Formula, Space group, System, Theory, Bulk modulus B [GPa]
tetragonal Y2Ni2Sn, P4/mbm, spin-restricted, r²SCAN, 92
triclinic KNaMgTe2, P-1, -, GGA-PBE, 16
ScPtSn, P-62m, -, r²SCAN, 130
tetragonal TiPt8, I4/mmm, -, GGA-PBE, 244
monoclinic Ba3MnO4, P2_1, -, r²SCAN+rVV10, 58
orthorhombic ordered W0.75Mo0.25B, Pmm2, -, r²SCAN, 351
orthorhombic GdOsIr, Imma, -, r²SCAN, 210
rhombohedral Re5Os2B4, R3m, -, r²SCAN, 378
NaCl-type ThGe, -, -, r²SCAN, 91
trigonal YCuTe2, P3m1, -, r²SCAN+rVV10, 57
orthorhombic LuIrGe, Pnma, -, r²SCAN, 157
tetragonal Zr2CN, P4/mmm, spin-restricted, r²SCAN, 249
monoclinic La2RhAuSn2, P2_1/m, -, r²SCAN, 83
La3Si2B12, Cmmm, -, r²SCAN, 156
K2Na8O5, I4/mmm, -, GGA-PBE, 41
tetragonal ordered Ba1.5Ca0.5AuBi, P4_2/mcm, -, r²SCAN+rVV10, 36